α-aluminum(III) oxide [R-3c], Ca atom occupying an Al lattice site, charge +2, spin 3/2, about C3 symmetry, nucleus: O with 4 Al at 1.85 to 1.99 Å, 2.65 Å from the atom with the most spin, mean of 3 alike by r²SCAN on HSE06 geometries (remark: the ground state is unsure; in a test radical the isotropic part was over 25% off the all-electron value) -> isotropic ¹⁷O HFCC -1.44 MHz, anisotropic ¹⁷O hyperfine coupling constant b (A∥ = a + 2b) -1.89 MHz
monoclinic HfO2 [P21/c], S on O's site next to interstitial Cu, charge 0, spin 1/2, on the O site with 3 Hf at a mean 2.08 Å, about C1 symmetry, nucleus: O with 4 Hf at 2.10 to 2.26 Å and 1 Cu at 2.31 Å, 2.31 Å from the atom with the most spin by hybrid DFT (HSE06) (remark: this charge is never the stable one) -> isotropic ¹⁷O HFCC -54.9 MHz, anisotropic ¹⁷O hyperfine coupling constant b (A∥ = a + 2b) -10.5 MHz, C_Q(¹⁷O) 1.33 MHz, electric field gradient asymmetry parameter 0.14, N↑ − N↓ in the atom's Voronoi cell 0.079 electrons, net s-electron spin within the atom's projector augmented-wave sphere 0.006 electrons